Computed values

Compound & Space group & System & Functional & Remark & Result \\
\hline
orthorhombic MgCd$_3$S$_2$Te$_2$ & Amm2 & - & PET-MAD-S 1.6 (machine-learned potential) & - & elastic Debye temperature 193.5 K \\
MoWRh4Cu2 & Cmmm & - & PET-MAD-S 1.6 (machine-learned potential) & - & volume 13.7 Å³/atom \\
tetragonal MgSc$_2$Zr & P4mm & - & DFT (LDA) & - & density of states within about 0.2 eV of the Fermi level 1.277 states/eV per atom; mean Fermi velocity 1.971 10⁵ m/s \\
orthorhombic SnHg$_3$Se$_2$Te$_2$ & Fmm2 & - & DFT-PBEsol & - & density of states within about 0.2 eV of the Fermi level 0.378 states/eV per atom \\
tetragonal TiSiO$_4$ & I$\bar{4}$m2 & - & r2SCAN+D3(BJ)-ATM & doubtful & electron effective mass 1.12 m_e \\
orthorhombic NaBiTi$_2$O$_6$ & Pmm2 & - & TASK & doubtful & hole mass (harmonic mean over directions) 1.425 m_e \\
hexagonal ScCuSi & P6$_3$/mmc & -1.6% equibiaxial strain in (0001) & DFT-r2SCAN & - & density of states within about 0.2 eV of the Fermi level 0.427 states/eV per atom; energy relative to the unstrained cell 6.025 meV/atom; mean in-plane stress, positive in tension -3.716 GPa \\
orthorhombic La$_2$Ti$_4$Pd$_3$Rh & Amm2 & - & PET-MAD-S 1.6 (machine-learned potential) & doubtful: it relaxed to a cell whose proportions differ from the given one's by over 8% & volume 20.7 Å³/atom \\
NbVW2 & Fm-3m & - & DFT-HSE06 & - & volume 15.5 Å³/atom \\
FrRbK2OBr2 & I4mm & - & PET-MAD-S 1.6 (machine-learned potential) & without LO-TO splitting & highest zone-center phonon 258 cm-1 \\
triclinic Sc$_2$Cl$_2$IBr$_3$ & P1 & - & rVV10 & - & formation energy -2.06 eV/atom \\
orthorhombic WMo$_2$VC$_4$ & Pmm2 & - & SevenNet-l3i5 (machine-learned potential) & - & formation energy -0.25 eV/atom \\